DFT results

ωB97X-D3(BJ) predicts that gaseous ScF3⁻ (doublet, anion of: scandium trifluoride) has a zero-point energy of 0.136 eV.